Calculated properties

Task: estimate the HSE06 result for a sulfur atom occupying an oxygen lattice site (S(O)) (site 1 of 3) in monoclinic Al3Ga2O8 (C2/m) (1 of 16 replaced) (remark: doubtful: this method may have relaxed the cell to another structure than the given one).
Answer: electronic density of states near the Fermi level (within about 0.4 eV) 0.013 states/eV per atom

Q: What does PBEsol give for a germanium atom occupying a carbon lattice site (Ge(C)) (next to 6 Ti) in rhombohedral C2TaTi3 (R-3m) (1 of 8 replaced)?
A: The electronic density of states near the Fermi level (within about 0.4 eV) is 0.690 states/eV per atom.

Q: What does HISS give for a silver atom occupying a copper lattice site (Ag(Cu)) in tetragonal AlCuV2 (P4/mmm) (1 of 8 replaced)?
A: The electronic density of states near the Fermi level (within about 0.4 eV) is 0.589 states/eV per atom.

Q: What does r2SCAN give for monoclinic As2NRu2Sr2 (C2/m)?
A: The electronic density of states near the Fermi level (within about 0.4 eV) is 0.476 states/eV per atom.

Task: estimate the r2SCAN+D3(BJ) result for a neutral titanium vacancy (V(Ti)) (next to 6 Se) in trigonal Hf3Se9TeTi2 (P3m1) (calculated in a cell of 45 atoms).
Answer: electronic density of states near the Fermi level (within about 0.4 eV) 0.211 states/eV per atom

Task: estimate the SCAN result for tetragonal Pt2Ru3 (I4/mmm).
Answer: electronic density of states near the Fermi level (within about 0.4 eV) 1.007 states/eV per atom

Q: What does HSE06 give for an arsenic atom occupying a tin lattice site (As(Sn)) in trigonal AuNiSbSn (P3m1) (1 of 9 replaced)?
A: The electronic density of states near the Fermi level (within about 0.4 eV) is 0.317 states/eV per atom.

Q: What does r2SCAN give for hexagonal BiN2Sc4Sn (P-6m2)?
A: The electronic density of states near the Fermi level (within about 0.4 eV) is 0.436 states/eV per atom.

Q: What does r2SCAN give for trigonal Al9NiPt5 (P3m1)?
A: The electronic density of states near the Fermi level (within about 0.4 eV) is 0.191 states/eV per atom.

Task: estimate the r2SCAN+rVV10 result for orthorhombic Ca20PbSb11 (Amm2).
Answer: electronic density of states near the Fermi level (within about 0.4 eV) 0.253 states/eV per atom

Task: estimate the r2SCAN result for neutral interstitial germanium (Ge(i)) in monoclinic Ge7Sn (C2/m) (calculated in a cell of 32 atoms).
Answer: electronic density of states near the Fermi level (within about 0.4 eV) 0.132 states/eV per atom

Task: estimate the r2SCAN+SOC result for Al substituting for Ga (6-fold site) in LaNiGa3 (I4mm) (1 in 15).
Answer: electronic density of states near the Fermi level (within about 0.4 eV) 0.471 states/eV per atom

Task: estimate the LDA result for a titanium atom occupying a tungsten lattice site (Ti(W)) in tetragonal Al2Mo5W (P-4m2) (1 of 4 replaced).
Answer: electronic density of states near the Fermi level (within about 0.4 eV) 0.437 states/eV per atom

Task: estimate the HSE06 result for a neutral iridium-on-molybdenum antisite (Ir(Mo)) (next to 4 Ir and 10 Mo) in orthorhombic AlIr2Mo12Pt (Pmm2) (calculated in a cell of 32 atoms).
Answer: electronic density of states near the Fermi level (within about 0.4 eV) 0.604 states/eV per atom

Q: What does r2SCAN give for tetragonal CsFeH4Rb (I-4m2)?
A: The electronic density of states near the Fermi level (within about 0.4 eV) is 0.515 states/eV per atom, the spin polarization P close to the Fermi level is -94.69 %, the max. atomic spin moment ms is 2.116 μB and the energy of mixing ΔE_mix (reference states: Cs2FeH4 and Rb2FeH4, both in space group I4/mmm) is 6.814 meV per atom.

Task: estimate the r2SCAN result for cubic AlMn (Pm-3m).
Answer: electronic density of states near the Fermi level (within about 0.4 eV) 0.508 states/eV per atom, spin polarization P close to the Fermi level -39.37 % and max. atomic spin moment ms 3.377 μB
Experiment gives AlMn (τ, P4/mmm) an ordered moment of 1.94 μB (for Mn).

Q: What does r2SCAN+SOC give for a neutral iridium-on-silver antisite (Ir(Ag)) in tetragonal AgIrRu6 (P4/mmm) (calculated in a cell of 32 atoms)?
A: The electronic density of states near the Fermi level (within about 0.4 eV) is 1.084 states/eV per atom.

Task: estimate the HSE06 result for neutral hydrogen in an interstitial position (H(i)) in cubic PtV15 (Pm-3m) (calculated in a cell of 32 atoms).
Answer: electronic density of states near the Fermi level (within about 0.4 eV) 0.981 states/eV per atom

Task: estimate the vdW-DF3-opt2 result for a zinc atom occupying a tin lattice site (Zn(Sn)) in cubic IrNb6Sn (Pm-3) (1 of 4 replaced).
Answer: electronic density of states near the Fermi level (within about 0.4 eV) 1.035 states/eV per atom

Q: What does PBEsol give for a gold atom occupying a palladium lattice site (Au(Pd)) in tetragonal PdV7 (I4/mmm) (1 of 4 replaced)?
A: The electronic density of states near the Fermi level (within about 0.4 eV) is 1.034 states/eV per atom.

Task: estimate the HSE06 result for La substituting for Y (next to 6 S) in Y3SeS2 (P-3m1) (1 in 12).
Answer: electronic density of states near the Fermi level (within about 0.4 eV) 0.420 states/eV per atom

Q: What does HSE06 give for a germanium atom occupying a silicon lattice site (Ge(Si)) (next to 4 Ni, 2 Rh and 4 Si) in tetragonal NiRhSi2 (P4mm) (1 of 16 replaced)?
A: The electronic density of states near the Fermi level (within about 0.4 eV) is 0.253 states/eV per atom.

Q: What does PBEsol give for tetragonal Al2CrCuIr2Zr2 (P-4m2)?
A: The electronic density of states near the Fermi level (within about 0.4 eV) is 0.503 states/eV per atom, the spin polarization P close to the Fermi level is -35.02 % and the max. atomic spin moment ms is 1.779 μB.

Q: What does r2SCAN give for a neutral nickel-on-copper antisite (Ni(Cu)) in tetragonal CuNiPd6 (P4/mmm) (calculated in a cell of 32 atoms) (remark: doubtful: the cells may be in different spin or electronic states, so their differences needn't come from the stated change)?
A: The electronic density of states near the Fermi level (within about 0.4 eV) is 1.084 states/eV per atom, the spin polarization P close to the Fermi level is -43.18 %, the total magnetization of the cell is 12.07 μB and the max. atomic spin moment ms is 1.175 μB.